Crystal; System; Method; Remark; Result
amorphous HfO₂ with 6.7 OH/nm²; "HfCl4 adsorbed on a full inhibitor layer of trichloro(propyl)silane (bound by Si(nPr)Cl3 + H* → SiC3H7Cl2* + HCl; 2.5 per nm²), less one molecule per cell,, 1.19 nm² slab cell, gas phase at 10 Pa"; transition-state theory on optB88-vdW//r2SCAN+rVV10; "not checked against measurements; one patch of a glass that a learned potential made; with estimated vibrations"; log10 of the equilibrium fractional coverage by the intact molecule, ignoring reactions (250 °C) 0.0
TiN(111), with a full layer of O in the places of the next N, and H on one O in three; bis(acetylacetonato)dicarbonylruthenium adsorbed, 1.62 nm² cell, gas at 10 Pa; transition-state theory on optB88-vdW//r2SCAN+rVV10; not checked against measurements; log10 of the equilibrium fractional coverage by the intact molecule, ignoring reactions (250 °C) -6.3
W (110), bare; "MoCl5 adsorbed on a full inhibitor layer of (dimethylamino)dimethyl(3,3,3-trifluoropropyl)silane (bound by SiMe2(C2H4CF3)(NMe2) → SiC6H13NF3* + CH3*; 1.3 per nm²), less one molecule per cell,, 1.48 nm² slab cell, gas phase at 10 Pa"; transition-state theory on optB88-vdW//r2SCAN+rVV10; "not checked against measurements; with estimated vibrations"; log10 of the equilibrium fractional coverage by the intact molecule, ignoring reactions (400 °C) 0.0
Ru(0001)-(2×2)-O (0.25 ML, hcp sites); "MoCl5 adsorbed on a full inhibitor layer of (dimethylamino)trimethylsilane (bound by SiMe3(NMe2) → SiC3H9* + C2H6N*; 1.1 per nm²), less one molecule per cell,, 1.76 nm² slab cell, gas phase at 10 Pa"; transition-state theory on r2SCAN+rVV10; "not checked against measurements; with estimated vibrations"; log10 of the equilibrium fractional coverage by the intact molecule, ignoring reactions (400 °C) 0.0
amorphous SiO₂ with 4.1 OH/nm²; "bis(N,N'-diisopropylacetamidinato)manganese adsorbed on a full inhibitor layer of (dimethylamino)trimethylsilane (bound by SiMe3(NMe2) + H* → SiC3H9* + C2H7N; 2.8 per nm²), less one molecule per cell,, 1.45 nm² slab cell, gas phase at 10 Pa"; transition-state theory on rev-vdW-DF2//r2SCAN+rVV10; "not checked against measurements; crowded by its periodic images; one patch of a glass that a learned potential made; the slab has a lower form; with estimated vibrations"; log10 of the equilibrium fractional coverage by the intact molecule, ignoring reactions (250 °C) -9.1
Ru(0001) surface covered by disordered RuO₂ with 3.8 OH/nm² (Ru native-oxide model); "tetrakis(dimethylamido)hafnium adsorbed on a full inhibitor layer of pyridine (bound by pyridine → pyridine*; 1.9 per nm²), less one molecule per cell,, 1.57 nm² slab cell, gas phase at 10 Pa"; transition-state theory on rev-vdW-DF2//r2SCAN+rVV10; "not checked against measurements; its electronic state is in doubt; one patch of a glass that a learned potential made; with estimated vibrations"; log10 of the equilibrium fractional coverage by the intact molecule, ignoring reactions (250 °C) -2.9
Cu (111), bare; "tetrakis(dimethylamido)hafnium adsorbed on a full inhibitor layer of octylphosphonic acid (bound by OctPO3H2 → PC8H18O3* + ½ H2; 5.4 per nm²), 1.48 nm² slab cell, gas phase at 10 Pa"; transition-state theory on optB88-vdW//r2SCAN+rVV10; "not checked against measurements; with estimated vibrations"; log10 of the equilibrium fractional coverage by the intact molecule, ignoring reactions (250 °C) -8.9